According to LAK on r2SCAN geometries, an O atom (bonded to 1 In, 1 Ga and 1 Zn at 1.88 to 2.05 Å) in low-density amorphous structure of InGaZnO4 at 5.53 grams per cubic centimetre (melt-quench model no. 7, without defects) (remark: such values missed their lab check; a learned potential made the glass; the sign means little, as η is near 1) has a C_Q(¹⁷O) of -4.38 MHz.